DFT results

PET-OMat-S+D3(BJ) (machine-learned potential) run on indium monophosphide (InP) (R-3m, No. 166) finished: Hill shear modulus = 29.56 GPa, isotropic Young's modulus in the Voigt–Reuss–Hill (VRH) scheme = 75.90 GPa, C11 = 98.33 GPa, C12 = 39.31 GPa, C13 = 30.22 GPa, C33 = 132.6 GPa; vs measured: InP (F-43m): shear modulus = 33 GPa, Young's modulus = 89 GPa